rev-vdW-DF2 predicts that the band of the antisymmetric Si-H stretch of SiH2 bonded to two Si (one mode per cell) at the reacting site before the step SiH2* → Si* + H2(g) (bridging the two atoms of one dimer (Si and Si)) on slab of Si(001) with an otherwise unterminated 2×1 surface (2.4 nm² surface cell) has a mean length of the bonds involved in the stretch of 1.495 Å.